the aqueous cleavage of the Si-O bond of Si(OSiH3)2(OH)-OSiH3 (a cluster model of SiO2) by acetic acid, 3 further explicit waters, etchant at 1 mol/L, associative path by ωB97M-V/C-PCM//B3LYP-D4 (remark: this method missed its lab check) → Gibbs energy of the reactant complex relative to the separated reactants (25 °C) 20.3 kJ/mol, Gibbs energy of the first intermediate relative to the separated reactants (adduct, 25 °C) 89.1 kJ/mol, Gibbs energy of the second intermediate relative to the separated reactants (adduct, 25 °C) 75.8 kJ/mol, Gibbs energy of the third transition state relative to the separated reactants (Si-O breaks, 25 °C) 78.1 kJ/mol, Gibbs energy of the product complex relative to the separated reactants (25 °C) 59.7 kJ/mol
the aqueous cleavage of the Ge-Sn bond of GeH3-SnH3 (a cluster model of GeSn) by HF, 3 further explicit waters, etchant at 1 mol/L, direct path with no adduct by ωB97M-V/SMD//B3LYP-D4 (remark: this method missed its lab check) → Gibbs energy of the reactant complex relative to the separated reactants (25 °C) 30.0 kJ/mol, Gibbs energy of the first transition state relative to the separated reactants (Ge-F forms, Ge-Sn breaks and 2 H transfers, 25 °C) 138.5 kJ/mol, Gibbs energy of the intermediate relative to the separated reactants (with the bond broken and a new group on the center, 25 °C) 137.2 kJ/mol, Gibbs energy of the second transition state relative to the separated reactants (2 H transfers, 25 °C) 143.5 kJ/mol, Gibbs energy of the product complex relative to the separated reactants (25 °C) 40.2 kJ/mol
cleavage of the Si–N bond of the silicon nitride cluster model Si(NH₂)₃-NH₂ by HCl in aqueous solution, 3 additional explicit water molecules, 1 M preassociated etchant, direct pathway without adduct formation by ωB97M-V/C-PCM//B3LYP-D4 (remark: this method missed its lab check) → Gibbs energy of the reactant complex relative to the separated reactants (25 °C) -41.5 kJ/mol, Gibbs energy of the transition state relative to the separated reactants (Si-Cl forms and Si-N breaks, 25 °C) 17.6 kJ/mol, Gibbs energy of the product complex relative to the separated reactants (25 °C) -60.2 kJ/mol
Ge(OH)₃-H + H₂O₂ reaction (Ge–H oxidation, aqueous), extra explicit H2O: 3, etchant: 1 mol/L, reaction type: multistep oxidation by PBE0-D3(BJ)/SMD//B3LYP-D4 (remark: this method missed its lab check) → Gibbs energy of the reactant complex relative to the separated reactants (25 °C) 16.7 kJ/mol, Gibbs energy of the first transition state relative to the separated reactants (Ge-O forms and 2 H transfers, 25 °C) 71.8 kJ/mol, Gibbs energy of the intermediate relative to the separated reactants (adduct, 25 °C) 68.4 kJ/mol, Gibbs energy of the second transition state relative to the separated reactants (H-O forms, Ge-H breaks and O-O breaks, 25 °C) 124.7 kJ/mol, Gibbs energy of the product complex relative to the separated reactants (25 °C) -358.4 kJ/mol